| Formula | Case | Functional | Remark | Result |
|---|---|---|---|---|
| an O vacancy in amorphous InGaZnO4 (cooled at 270 K/ps) | mean over O sites bonded to 1 Ga + 2 Zn | r2SCAN meta-GGA | a learned potential made the glass; not checked against measurements | energy referenced to the average over O sites, charge +2 0.01 eV |
| H interstitial in amorphous In-Ga-Zn-O (In:Ga:Zn = 3:1:1) | site average, O bonded to 3×In + 1×Ga | r2SCAN meta-GGA | a learned potential made the glass; not checked against measurements | energy referenced to the average over O sites, charge +1 0.29 eV |
| interstitial H in amorphous In-Ga-Zn oxide (In:Ga:Zn = 1:3:2) | mean over O sites bonded to 1 Ga + 3 Zn | r2SCAN meta-GGA | a learned potential made the glass; not checked against measurements | energy referenced to the average over O sites, charge +1 -0.16 eV |
| H interstitial in amorphous In-Ga-Zn-O (In:Ga:Zn = 2:3:1) | site average, O bonded to 2×In + 1×Ga | r2SCAN meta-GGA | a learned potential made the glass; not checked against measurements | energy referenced to the average over O sites, charge +1 -0.11 eV |